crystal  method  γ_int [J/m^2]
Mo/GaP(001) Schottky contact  r²SCAN  1.27
Mo on Ga2AsSb(110)  r²SCAN  1.33
TiSi2 on Ga2AsSb(110)  r²SCAN  1.29
WSi2/InAlAs2(110) Schottky contact  r²SCAN  1.85
Rh2Si/BeTe(110) Schottky contact  r²SCAN  1.07
K on AlP(110)  r²SCAN  0.380
CoGa on InAlAs2(110)  r²SCAN  1.04
Sc on GaP(001)  r²SCAN  -2.97
Pb on In2AsP(110)  r²SCAN  0.526
Ru/InGaAs2(110) Schottky contact  r²SCAN  1.05
Er5Si3/Si(111) Schottky contact  r²SCAN  0.700
Pd2Si on InGaAs2(001)  r²SCAN  0.969
Cr3Ge/SiGe(110) Schottky contact  r²SCAN  1.54
RhGe/In2AsP(110) Schottky contact  r²SCAN  0.593
Y3Ge5/BeTe(001) Schottky contact  r²SCAN  -0.760
Sr/BeTe(110) Schottky contact  r²SCAN  -2.32
TaB2/GaAs(001) Schottky contact  r²SCAN  1.36
YGe/Si(111) Schottky contact  r²SCAN  0.660
α-FeSi2 on Si(111)  r²SCAN  1.39
TiN/InAs(110) Schottky contact  r²SCAN  1.85
WSi2/Si(001) Schottky contact  r²SCAN  1.71
Ru2Si/CdSe(000-1) Schottky contact  r²SCAN  1.19
V/InGaAs2(001) Schottky contact  r²SCAN  0.146
MoSi2/InAs(110) Schottky contact  r²SCAN  1.87
TiAl on InAs(001)  r²SCAN  0.315
Os on InP(001)  r²SCAN  1.35
W/CdS(0001) Schottky contact  r²SCAN  1.35
Na/InP(001) Schottky contact  r²SCAN  -0.643
Gd3Si5/InGaP2(110) Schottky contact  r²SCAN  -0.111
NiSi2/Si(111) Schottky contact  r²SCAN  0.350
PdSi/InAlP2(001) Schottky contact  r²SCAN  0.784
Be/ZnTe(001) Schottky contact  r²SCAN  1.54